DFT results

When ordered HgS0.5Se0.5 (space group P3m1, no. 156) is calculated with PBE0, the computed widest gap near the Fermi level is 0.991 eV and the computed gap between filled and empty levels is 0.991 eV.
We ran r²SCAN+rVV10 on Ni3Pt(100) (space group I4/mmm, no. 139) (9.0 Å film) and found that its net magnetic moment is 0.73 μB/atom.
We ran DFT-r2SCAN on a nanosheet of SnGeBi4Te8 (space group P2/m, no. 10) (2 layers) and found that its electron affinity is 4.21 eV.
When Al4Ag3Cu3Co4 (space group P-1, no. 2) is calculated with MACE-MPA-0 (machine-learned potential), the bulk modulus is 121 GPa.